At the DFT-PBEsol level, low-temperature monoclinic BaBiO3 (space group P21/c) (+3% biaxial strain in the (001) plane, other dimensions held) (remark: doubtful: the gap is so narrow that the bands may be crossed or inverted) shows a computed band-gap energy of 0.0 eV. According to DFT-HSE06, tetragonal Al1 Mo2 Nb3 (space group P4/mmm) has a lowest zone-centre optic mode frequency (negative when imaginary) of 103.6 1/cm.